Computed values

r²SCAN predicts that the Σ5 (210)[001] symmetric tilt grain boundary in CsCl-type IrAl has a d_min(Al-Al) of 2.71 Å, a minimum Al-Ir distance of 2.41 Å and a d_min(Ir-Ir) of 2.64 Å.

optB88-vdW//rev-vdW-DF2 gives Co(CH₃C(O)CHC(CH₂)O) adsorbed on Co/Si-terminated CoSi(100) (remark: the same calculation in rev-vdW-DF2 missed its lab check) a formation energy w.r.t. Co(s) + CH₄(g) + H₂O(g) + H₂(g) of 4.44 eV.

RPBE//rev-vdW-DF2 predicts that the elementary step CH₃NCH* + * → CH₃N* + CH* on W(110) (remark: not checked against measurements) has a ΔE of reaction with adsorbates at infinite separation of -1.30 eV.

rev-vdW-DF2 gives cyclo-CCCCH(O)CH_ads at the Ru(10-15) surface a total net Bader charge summed over the adsorbate atoms of -1.58 e, an adsorption-induced work function shift Δφ for a surface area of 1.35 nm² per adsorbate of -0.16 eV and a maximum harmonic vibrational wavenumber of the adsorbate of 3059 cm-1.

ωB97M-V//ωB97X-D3(BJ) predicts that the unimolecular decomposition of BeCl₂(g) to BeCl(g) and Cl(g) (remark: not checked against measurements) has a D_0 of 5.67 eV.

scalar-relativistic MP2 predicts that a two-atom system of uncharged B and In in free space (lowest electronic state found, head-on collision, by centre-of-mass energy) (remark: not checked against measurements) has an apsis of the collision at 1 eV of 1.700 Å, an apsis of the collision at 3 eV of 1.570 Å, an apsis of the collision at 10 eV of 1.343 Å, an apsis of the collision at 30 eV of 1.092 Å, an apsis of the collision at 100 eV of 0.820 Å and an apsis of the collision at 300 eV of 0.608 Å.

r²SCAN gives an In atom (bonded to 5 O; to 6 O without the defect; 2.56 Å from the defect) at an O vacancy holding one H (charge +1; as H on metal; the missing O was bonded to 2 In, 1 Ga and 1 Zn; nearest metals Ga at 2.0 Å, Zn at 2.2 Å, In at 2.4 Å, In at 2.6 Å and In at 2.8 Å) in amorphous mixed oxide of indium, gallium and zinc in the atomic proportions 4:1:1 (remark: such values missed their lab check, which had only other elements; a learned potential made the glass) a ¹¹⁵In nuclear quadrupole coupling constant (C_Q) of 189 MHz and a quadrupolar asymmetry parameter ηQ of 0.49.

rev-vdW-DF2 gives Ta(CH₃O)₅ adsorbed on the CH₃-precovered Al-terminated Al₃Ta(110) surface (7.5 CH₃/nm²) (1.86 nm² cell) (remark: a rough estimate, and no saddle; the path's top lies elsewhere) an energy required to push the molecule through the adsorbed layer, relative to the gas of 0.64 eV.